DFT results

monoclinic CoAuF₅ (C2/c) by r²SCAN+U shifted to the HSE06 gap → calculated energy difference ΔE (absorption onset minus band gap) 0.06 eV, photon energy at which the direct absorption coefficient reaches 10 μm⁻¹ 2.23 eV, coefficient of direct absorption for 589 nm light 0.00 per μm, ideal solar cell efficiency for a 0.5 μm thick absorber with direct absorption only 18.1 %
rhombohedral CsBrF₂ (R-3m) by r2SCAN → hole effective mass mh* in the (001) plane 7.8 mₑ, mh* along c 7.7 mₑ
orthorhombic Pd₃Pt₂Cu₃ (Immm) by r2SCAN → bare Drude plasma energy 5.30 eV, minimum unscreened ħω_p over polarizations 4.68 eV, localised surface plasmon Q factor (−ε1/ε2) for 633 nm light 0.78, solar absorptance of an opaque sample 28 %, fraction of daylight transmitted by a 10-nm-thick film 23 %, width of the hyperbolic region 0.00 eV
monoclinic NbTcSe₄ (Cm) by r²SCAN+rVV10 → volume 21 Å3/atom
K5Na(S2O6)2Cl2 (P4/mnc) by HSE06 → calculated bandgap energy 7.1 eV
tetragonal La₃ScMg₂ (P4/mmm) by r2SCAN → absorptive part of the interband relative permittivity at 3 eV 10, absorptive part of the interband relative permittivity at 5 eV 3.5
monoclinic Ca₃PaPu₂N₆ (C2/m) by r2SCAN → product of resistivity and electron mean free path along the least favourable axis 153 ×10⁻¹⁶ Ω m², current spin polarization 100 %
C14H6Br2S4 (P21/c) by r²SCAN+rVV10 → mean Bader charge on carbon atoms -0.12 e, mean Bader charge on hydrogen atoms 0.08 e, mean Bader charge on sulfur atoms 0.30 e, mean Bader charge on bromine atoms -0.04 e